With HSE, we obtain for Pt2Cu3 (space group C2/m, monoclinic) (remark: without LO-TO splitting) a highest Γ-point phonon frequency of 204 cm-1. With r²SCAN, we obtain for Cu2HgIn2Se5 (space group Cm, monoclinic) (remark: without LO-TO splitting) a highest Γ-point phonon frequency of 222 cm-1. With r²SCAN, we obtain for BaAuZn2Sn (space group I4mm, tetragonal) (remark: without LO-TO splitting) a highest Γ-point phonon frequency of 160 cm-1. With GGA-PBEsol, we obtain for TiSiC2 (space group P-4m2, tetragonal) (remark: without LO-TO splitting) a highest Γ-point phonon frequency of 760 cm-1. With GGA-PBEsol, we obtain for Li6S2Se (space group I4/mmm, tetragonal) (+0.75% biaxial strain in the (001) plane) (remark: without LO-TO splitting) a highest Γ-point phonon frequency of 475 cm-1. Calculations on Ba2TeI2 (space group R-3m, rhombohedral) with r²SCAN+rVV10 (remark: without LO-TO splitting) yield a highest Γ-point phonon frequency of 121 cm-1. Calculations on ordered Sn0.6Si0.4 (space group I4_1/amd, tetragonal) with MACE-MPA-0 (machine-learned potential) (remark: without LO-TO splitting) yield a highest Γ-point phonon frequency of 323 cm-1. With PET-MAD-S 1.6+D3(BJ) (machine-learned potential), we obtain for Bi3InS6 (space group R3m, rhombohedral) (+4.5% biaxial strain in the (0001) plane) (remark: without LO-TO splitting) a highest Γ-point phonon frequency of 253 cm-1. With HSE03, we obtain for K2BaPtO4 (space group I-4m2, tetragonal) (remark: without LO-TO splitting) a highest Γ-point phonon frequency of 733 cm-1. With HSE, we obtain for ZrIrZnIn (space group F-43m, cubic) (remark: without LO-TO splitting) a highest Γ-point phonon frequency of 200 cm-1. Calculations on Bi2Ti4O11 (space group C2/m) (-0.5% uniaxial strain along [010]) with HSE (remark: without LO-TO splitting) yield a highest Γ-point phonon frequency of 918 cm-1. Calculations on Ga3SbAs2 (space group I-4m2, tetragonal) with LDA (remark: without LO-TO splitting) yield a highest Γ-point phonon frequency of 260 cm-1. Calculations on CsSr2O6I (space group R-3, rhombohedral) with PBEsol+D3(BJ) (remark: without LO-TO splitting) yield a highest Γ-point phonon frequency of 707 cm-1. With SevenNet-0 (machine-learned potential), we obtain for L12 ZrAl3 (space group Pm-3m) (remark: without LO-TO splitting) a highest Γ-point phonon frequency of 261 cm-1. With r²SCAN, we obtain for MnNi2CuN (space group P4/mmm, tetragonal) (remark: not the ground state; without LO-TO splitting) a highest Γ-point phonon frequency of 618 cm-1. With HSE, we obtain for CuNbO3 (space group C2/m, monoclinic) (+2% biaxial strain in the (001) plane) (remark: without LO-TO splitting) a highest Γ-point phonon frequency of 933 cm-1. Calculations on Li3NbO4 (space group I-42m, tetragonal) with AM05 (remark: without LO-TO splitting) yield a highest Γ-point phonon frequency of 813 cm-1. Calculations on ordered Cd0.4Hg0.6Te (space group R3m, rhombohedral) (-3% biaxial strain in the (0001) plane) with SevenNet-l3i5 (machine-learned potential) (remark: without LO-TO splitting) yield a highest Γ-point phonon frequency of 143 cm-1. With r²SCAN, we obtain for Cu2In4SbPS4 (space group C222, orthorhombic) (remark: without LO-TO splitting) a highest Γ-point phonon frequency of 317 cm-1. Calculations on Na2AgAsS4 (space group I-4, tetragonal) with MACE-MPA-0 (machine-learned potential) (remark: without LO-TO splitting) yield a highest Γ-point phonon frequency of 354 cm-1. Calculations on Mg2Sb2S4BrCl (space group Cm) with r²SCAN (remark: without LO-TO splitting) yield a highest Γ-point phonon frequency of 342 cm-1. With LDA, we obtain for ordered Si0.5Ge0.125Sn0.375 (space group Cmm2, orthorhombic) (remark: without LO-TO splitting) a highest Γ-point phonon frequency of 436 cm-1. Calculations on VSn3 (space group I4/mmm, tetragonal) with HISS (remark: without LO-TO splitting) yield a highest Γ-point phonon frequency of 143 cm-1. Calculations on M-type LuTaO4 (space group C2/c, monoclinic) (-1% uniaxial strain along [001]) with r²SCAN (remark: without LO-TO splitting) yield a highest Γ-point phonon frequency of 829 cm-1.